formula; symmetry; case; functional; remark; result
a-InGaZnO4, initially bare, with O swapped for 2 F at 7.7 nm⁻²; -; recoil ejection of ZnF from the surface, kick along the outward normal to the group ZnF as a whole with ligands that it shared with its neighbours, which has 1 Zn-O, 3 Zn-F and 1 F-Ga bonds to the surface and whose Zn lies 1.01 Å below the highest atom, 1.16 nm² cell at 0 K; r²SCAN molecular dynamics; "not checked against measurements; may be off, as the trajectory didn't conserve energy well; it passes close to another atom; a learned potential made the glass; the threshold for a recoil of one of its atoms alone could be quite different"; threshold recoil energy for ejection of Zn as ZnF2 6.90 eV
AlN; -; Ge–Zr defect pair (GeAl–ZrAl), charge -1, spin 1/2, about Cs symmetry, nucleus: Zr with 4 N at 2.01 to 2.28 Å and 1 Ge at 2.60 Å, part of the defect and with the most spin; DD-PBE0 on HSE06 geometries; "hardly checked against measurements for such a metal; much of the isotropic part may be the PAW potential's error; the isotropic part is numerically unsure by about 3 MHz; the orbital term is left out, and may be large; the isotropic part lacks core polarization"; ⁹¹Zr isotropic hyperfine coupling constant 62.9 MHz
GaAl7N8; Cm, monoclinic; Pd-for-Al substitution (PdAl), an ordered alloy, on the 2a site with 4 N neighbours at a mean 1.90 Å; hybrid DFT (HSE06); -; "zero-phonon line (ZPL) for electron capture at q = 0 2.83 eV; structural relaxation energy after a defect of charge 0 captures an electron 0.56 eV; average vibrational quantum for electron capture by a centre of charge 0 85 meV; lower bound on the Huang–Rhys factor S for electron capture in charge state 0 6.7; classical activation energy for non-radiative electron capture by a centre of charge 0 2.28 eV; luminescence peak if a centre of charge 0 captures an electron radiatively 2.26 eV"
cubic diamond (C); -; Se at a substitutional site (SeC), net spin 1 μB at charge -1 and 0 μB at charge -2, in a metastable form at charge -1; hybrid DFT (HSE06); -; "configuration coordinate displacement ΔQ for the -1/-2 transition 1.93 amu^½ Å; largest atom displacement on changing charge state, -1/-2 0.29 Å"
solid Al2(C6H14NO)2(Me)4 (C6H14NO has SMILES CC(C)N([O-])C(C)C); -; molecular crystal, space group P-1, 1 formula unit per primitive cell; r²SCAN-D4//rev-vdW-DF2; "the same calculation in rev-vdW-DF2 missed its lab check on differences between like compounds; melting and decomposition are ignored; this method overstates metal-organics' vapor pressures, on average over tenfold; a very soft mode may overstate the entropy and pressure"; "log10 VP (Pa, 25 °C) -1.7; log10 VP (Pa, 125 °C) 3.1; log10 VP (Pa, 175 °C) 4.7; log10 VP (Pa, 225 °C) 6.0; sublimation temperature at 1 Torr vapor pressure 372 K"
WSi2; I4/mmm, tetragonal; vacancy-assisted Rh migration, on W's site, paired with a vacancy of W; RPBE on r²SCAN geometries; "the same calculation in r2SCAN missed its lab check; may not be converged with the cell's size; an upper bound"; activation energy for diffusion with a frozen-in vacancy concentration 6.08 eV
Ir; Fm-3m; randomly placed F atoms on Ir sites, 5.8 per 100 lattice sites; r²SCAN on PBEsol geometries; many defects may have changed form on relaxing; DOS at E_F 0.87 states/(eV atom)
encounter complex for gas-phase conversion of TiH2I2 and AlH3 into TiH3I and AlH2I by ligand exchange; -; singlet; ωB97X-D3(BJ); -; "r(Al–I) for the bond made in the reaction 4.30 Å; Mayer bond order (MBO) of the Al–I bond created during the reaction 0.00"
a-In–Ga–Zn–O with cation ratio In:Ga:Zn = 1:2:1; -; "O atom (bonded to 3 Ga; to 2 Ga and 1 Zn without the defect; 1.64 Å from the defect) at an O vacancy with one H 3.9 Å away (charge -1; as H on metal; the missing O was bonded to 2 Ga and 1 Zn; the metals nearest to the vacant site are Ga at 1.3 Å, Ga at 2.1 Å, In at 2.1 Å, Ga at 3.3 Å and Ga at 3.4 Å)"; HSE06 on r²SCAN geometries; "such values missed their lab check; a learned potential made the glass; metals trap two of the electrons, and in HSE06 such forms are almost never as stable as charge +1"; NQCC C_Q for ¹⁷O 6.39 MHz
low-cristobalite SiO2(101) carrying 4.9 single (Q³) SiOH groups per 100 Å²; -; "reaction O-Ta(NMe2)4* + NH2 → O-Ta(NMe2)3(NMeCH2)* + NH3 (hydrogen abstraction by a radical; following O-H* + Ta(NMe2)5 → O-Ta(NMe2)4* + HNMe2; the grafted Ta is bonded to one O of the surface), 1.63 nm² cell"; RPBE//r²SCAN+rVV10; "not checked against measurements; depends by tenths of an eV on whether the radical is hydrogen-bonded; depends on whether the radical takes a hydrogen bond"; "intrinsic activation energy (adsorbed state to transition state) -0.02 eV; transition state energy E_TS referenced to the non-interacting reactants -0.05 eV; reverse barrier height measured from the adsorbed product state 0.95 eV; overall E_a (max. rise from any state to a later state, incl. desorption) 0.00 eV"
a free-standing (001) film of 6 cation layers cut from monoclinic (P21/c) HfO2; -; 2×1 cell, bare, doped with 2 Dy for Hf and 1 O vacancy per 53 Å² cell, dopants in the outermost cation layer; r²SCAN+rVV10; not checked against measurements; "mean bond-vector displacement upon doping in cation plane 1 from the face nearest the dopants 0.68 Å; mean bond-vector displacement upon doping in cation plane 2 from the face nearest the dopants 0.17 Å; mean bond-vector displacement upon doping in cation plane 3 from the face nearest the dopants 0.07 Å; mean bond-vector displacement upon doping in cation plane 4 from the face nearest the dopants 0.03 Å; mean bond-vector displacement upon doping in cation plane 5 from the face nearest the dopants 0.02 Å; mean bond-vector displacement upon doping in cation plane 6 from the face nearest the dopants 0.01 Å"
Al; Fm-3m, cubic; random distribution of Ga on the Al sublattice, 5.8 per 100 lattice sites, atoms at rest, averaged over directions; LDA + Kubo-Greenwood on PBEsol geometries; the extrapolation to zero broadening is over 20% unsure; "electrical resistivity in the T → 0 limit 1.1 μΩ cm; ratio of residual resistivity ρ_0 to defect content 0.19 μΩ cm per % of sites"
ZnF2 (110); -; ligand transfer F* + HCOOH → HCOO* + HF, which hands HCOO to a top Zn atom (originally bonded to 5 F), 1.65 nm² cell; transition-state theory on RPBE//r²SCAN+rVV10; r2SCAN+rVV10 missed its lab check on barriers; "log10 of the kinetic constant in s⁻¹ for the adsorbed molecule passing over the barrier at 150 °C -0.9; log10 of the kinetic constant in s⁻¹ for the adsorbed molecule passing over the barrier at 250 °C 1.6; log10 of the kinetic constant in s⁻¹ for the adsorbed molecule passing over the barrier at 350 °C 3.2"
H-terminated Si(001)-(2×1) under −1.5% biaxial strain; -; neutral In atom on Si's site, 2.29 nm² cell; r²SCAN+rVV10; its k-points omit Γ, so the gap may be too wide; "calculated slab gap with surface states, In in the topmost atomic layer 0.29 eV; calculated gap between the slab's highest occupied and lowest unoccupied levels, surface states included, In in atomic layer 2 0.13 eV"
otherwise H-covered Si(110); -; band of the antisymmetric Si-H stretch of SiH2 bonded to Cl and Ge (one mode per cell) at the reacting site after the step SiH2Cl2(g) → SiH2Cl* + Cl* (at two bonded surface atoms (bare Ge and bare Ge)), 1.3 nm² cell; DFT-PBEsol; "not checked against measurements; the product may have lower forms"; infrared intensity per cell for polarization perpendicular to the surface 0.2 km/mol
amorphous Ga-Zn oxide (Ga:Zn = 2:1); -; "Ga atom (neighbours O at 1.86, 1.91 and 1.92 Å; nearest metal Ga at 2.92 Å; 2.04 Å from the defect) with the most spin in its sphere at an O vacancy holding one H (charge 0; as H on metal; the missing O was bonded to 2 Ga and 1 Zn; nearest metals Ga at 1.8 Å, Ga at 2.0 Å, Zn at 2.4 Å, Ga at 3.6 Å and Ga at 3.6 Å)"; LAK on r²SCAN geometries; "not checked against measurements; a learned potential made the glass; it may ionize in a larger cell; the isotropic part lacks core polarization; this form is never the stable one in HSE06"; "⁶⁹Ga Fermi-contact hyperfine constant 4238 MHz; smallest-magnitude principal component of the ⁶⁹Ga HFC tensor 4164 MHz; ⁶⁹Ga hyperfine principal value (intermediate in magnitude) 4167 MHz; gallium-69 principal hyperfine parameter A of largest magnitude 4385 MHz"
wurtzite CdSe (P6₃mc) containing 1.1×10²¹ cm⁻³ of In on the Cd site (6.25% substitution); -; periodic array of neutral dopants, at the undoped r2SCAN+rVV10 lattice, no spin-orbit coupling; LAK on r²SCAN geometries; the same calculation in HSE06 missed its lab check; "absorption-edge blueshift of the pristine host in the rigid-band approximation (RBA) at equivalent electron doping 1.501 eV; electron optical mass (pristine host, rigid-band model, same carrier concentration) 0.471 m_e; rigid-band unscreened plasma energy of the pristine host at equal electron density 1.79 eV"
Ru(0001) slab with H adatoms in threefold fcc sites at full monolayer coverage; -; "F atom (bonded to C; one of 3 alike) of intact adsorbed CF3, coverage 0.99 per nm²"; r²SCAN ΔSCF on r²SCAN+rVV10 geometries; "not checked against measurements; at best metastable, as a reacted form is lower"; "BE(F 1s) + Φ(adsorbate-free surface) − BE(F 1s, F bonded to H in HF gas) -3.34 eV; F 1s BE shift, initial-state part (adsorbate-free surface WF added, reference: F bonded to H in gas-phase HF) 0.66 eV; F 1s BE shift due to final-state effects, referenced to F bound to H in HF vapor (WF of the adsorbate-free surface added to the BE) -4.00 eV"
interstitial O defect in the near-interface region of a SiO2/4H-SiC(11-20) stack; -; 7.4 Å into the 4H-SiC from interface 2, bonded to 1 C + 2 Si at charge +2, bonded to 4 Si at charge -2; hybrid DFT (HSE06); "one site in one model; its depth differs with its charge; this method missed its lab check"; "defect level (0/-2) above E_V of 4H-SiC 2.57 eV; 0/-2 transition level below the CBM of 4H-SiC 0.57 eV; 0/-2 CTL referenced to the VBM of amorphous SiO2 4.70 eV; depth of the (0/-2) defect level below the conduction band edge of amorphous SiO2 2.77 eV"
amorphous phase of HfO2; -; reaction Hf-O + H2S → Hf-SH + H-O of one molecule with one Hf-O bond, lowest found in a search over such bonds; r²SCAN on r²SCAN+rVV10 geometries; "barely checked against measurements; a learned potential made the glass; probably about 0.2 eV too low, to judge by coupled cluster on molecules; the search is unsure in glasses with a metal; the molecule may have easier ways to react; the attacked bond doesn't fully break; a higher saddle may lie on the way"; reaction barrier measured from the free molecule and the empty glass 1.69 eV
non-crystalline In-Ga oxide of metal composition In:Ga = 3:1; -; "O atom (bonded to 3 In and 1 Ga; 2.91 Å from the defect) at an O vacancy holding two H (charge 0; as two H on metals; the missing O was bonded to 3 In and 1 Ga; nearest metals Ga at 2.1 Å, In at 2.2 Å, In at 2.2 Å, In at 2.3 Å and In at 3.6 Å)"; DFT (r2SCAN); "not checked against measurements; a learned potential made the glass; with the core hole its sign may differ"; "ΔE_B(O 1s, initial state) with respect to the pristine-film O average -0.23 eV; initial-state O 1s core-level binding energy shift relative to the same atom in the defect-free structure -0.05 eV"
ZnTe; -; Bi-for-Zn substitution (BiZn), in its lowest form at each charge; DFT (r2SCAN); not checked against measurements; "P_min (q = 0), lowest principal value of the elastic dipole tensor P_ij (P > 0 for expansion) 6.8 eV; middle principal value of the elastic dipole tensor P_ij at q = 0 (positive = expands the crystal) 9.8 eV; largest principal value of the elastic dipole tensor in charge state 0 (positive for lattice expansion) 9.8 eV"
α-AlF3(01-12) at its fivefold site; -; ligand transfer F* + AlCl(CH3)2 → CH3* + AlFCl(CH3), which hands CH3 to a top Al atom (originally bonded to 5 F), 1.92 nm² cell; HSE06-D3(BJ)//r²SCAN+rVV10; "r2SCAN+rVV10 missed its lab check on barriers; a higher saddle may lie on the way; a lower path may exist; a more strongly bound state lies off this path; the saddle may be that of another motion"; overall activation barrier including product desorption (maximum energy increase from any state to a subsequent one) 3.01 eV
•Si≡O3 defect near the interface of SiO2 on Si-strained Si0.75Ge0.25(110); -; 4.3 Å into the amorphous SiO2 from interface 2, total charge 0, reaction: Si-H + NH3 → Si-NH2 + H2; hybrid DFT (HSE06); "one path at one site in one model; an end point may not be fully relaxed; may include a change elsewhere in the stack; more than one step, with one saddle converged; not checked against measurements"; transition state (TS) energy with the non-interacting neutral passivated defect and NH3 gas molecule as the reference 1.81 eV
HCOOH* → HCOO* + H* on acac-precovered Mo(110) (2.3 acac/nm²); -; 1.75 nm² cell, acac: acetylacetonate; optB88-vdW//rev-vdW-DF2; "not checked against measurements; the layer has a lower arrangement that the search missed"; surface reaction energy ΔE, each adsorbate in its own cell -0.89 eV
IrO2; P42/mnm; He migration by the interstitial mechanism, at the highest saddle for diffusion along [001], He next to 4 O and 4 Ir; DFT (r2SCAN); -; "closest He-O contact 1.97 Å; closest He-Ir contact 2.42 Å; distance between the He atom and the closest O site of the perfect lattice 1.82 Å; He jump distance 1.59 Å"
(100)-oriented Si0.5Ge0.5 (2×1 surface reconstruction, termination of 1 Cl/dimer atom); -; one impact of a neutral 25 eV Kr atom, incident along the normal, on a line that passes 0.53 Å from Cl 2.0 Å above the top and 1.22 Å from Ge at the top, slab at 0 K; r²SCAN molecular dynamics; one trajectory, not a mean; "residual kinetic energy of the retained atoms when the run ends at 583 fs 4.44 eV; ΔE_pot at end of run (583 fs) 11.49 eV; energy lost to the surrounding solid (modeled as damping) by the end of the simulation at 583 fs 8.32 eV"
wurtzite AlN with Li on 12.5% of the cation sites and P on 12.5% of the cation sites; -; stress-free, one quasi-random Al36Li6P6N48 cell, uniform polarization reversal through the layered hexagonal structure; DFT (r2SCAN); "the same calculation in r2SCAN+rVV10 missed its lab check; real films switch at far lower fields"; "intrinsic coercive field from the maximum slope of the switching path, forward 21.7 MV/cm; intrinsic switching field from the maximum slope of the energy path, backward 28.0 MV/cm"
a free-standing (101) film of 6 cation layers cut from polar orthorhombic (Pca21) Hf0.5Zr0.5O2; -; polar axis c, Hf and Zr in alternate planes, bare; HSE06 on r²SCAN+rVV10 geometries; "not checked against measurements; it may have no barrier to the lower form; only metastable"; vacuum level offset ΔE_vac (positive polar face minus negative polar face) -0.98 eV
monoclinic Ga2O3; -; Re-for-Ga substitution (ReGa), on the Ga site with 6 O neighbours at a mean 2.00 Å, net spin 2 μB at charge +2 and 3 μB at charge +1; DD-r²SCAN; such values missed their lab check; "E_rel (q = +2, from the q = +1 geometry) 1.03 eV; Huang–Rhys factor in charge state +2, starting from the geometry of charge state +1 19; effective vibrational energy ħΩ of the charge +2 state along the +2/+1 configuration coordinate 48 meV; E_rel (q = +1, from the q = +2 geometry) 1.08 eV; Huang–Rhys factor in charge state +1, starting from the geometry of charge state +2 20; effective vibrational energy ħΩ of the charge +1 state along the +2/+1 configuration coordinate 48 meV"
hydroxyl-covered (0001) face of alpha-Al2O3 with 15.3 bridged OH groups/nm²; -; "band of the rock of CH2 bonded to C and Si (mixed with the Si-C stretch of CH2 bonded to C and Si; the lower in wavenumber of 2 such; one mode per cell) at the reacting site after the step O-H* + Si(nPr)Cl3 → O-Si(nPr)Cl2* + HCl, 1.4 nm² cell"; DFT-PBEsol; "not checked against measurements; the product may have lower forms; rough, from few k-points"; I_IR per cell (in-plane, x + y) 45 km/mol
substitutional Co on the Zr site in freestanding 1T-ZrS2 monolayer; -; -; hybrid DFT (HSE06); such values missed their lab check; "(0/1+) charge transition level above the VBM 0.25 eV; (0/1+) charge transition level below the CBM 1.81 eV; (+1/0) transition level referenced to vacuum -6.86 eV"